Calculated properties

A15 Cr3Si ((111) biaxial strain, ε = -1%) was studied in r2SCAN, where its length of lattice vector a equals 4.461 Å, its D_calc equals 6.890 g/cm³, its mean NN distance equals 2.293 Å, its shortest Si–neighbor distance in the first coordination shell equals 2.483 Å, its longest Si–neighbour distance in the first coordination sphere equals 2.504 Å and its lattice strain perpendicular to the (111) planes equals 0.698 %. In the lab, unstrained Cr3Si (A15, Pm-3n) shows a = 4.555 Å. In the lab, unstrained Cr3Si (Pm-3n) shows a density of 6.54 g/cm³.